DFT results

r2SCAN gives SrLaAgSe$_3$ in C2/m, monoclinic a m$_h$* (harmonic average over directions) of 0.434 m₀.
GLLB-SC predicts that Ba$_2$TeSe$_2$ in I4/mmm, tetragonal has a m$_h$* (harmonic average over directions) of 0.734 m₀.
mBJ predicts that CaAl$_2$ZrO$_6$ in P4/mmm, tetragonal (on the lattice of SrAl2ZrO6) has a m$_h$* (harmonic average over directions) of 0.938 m₀.
rev-vdW-DF2 gives C$_3$H$_6$Cl$_6$Si$_3$ in P$\bar{1}$, triclinic a m$_h$* (harmonic average over directions) of 2.825 m₀.